At the vdW-DF-cx level, ZrBr (zirconium monobromide) [R-3m, rhombohedral] (+1.6% (0001) biaxial strain) (remark: doubtful) shows a DOS within ~0.2 eV of EF of 0.172 states/eV per atom.
At the LDA level, TiScO3 (titanium scandium oxide) [R3c, rhombohedral] shows a DOS within ~0.2 eV of EF of 0.675 states/eV per atom, a spin polarisation in the vicinity of the Fermi level of -3.70 % and a maximum local spin moment of 0.166 Bohr magnetons.
At the LDA level, Zr2InTe3 (zirconium indium telluride) [P-3m1, trigonal] shows a DOS within ~0.2 eV of EF of 0.429 states/eV per atom.
At the PBEsol level, intermetallic Sr2Pd2Zn [C2/c, monoclinic] shows a DOS within ~0.2 eV of EF of 0.428 states/eV per atom.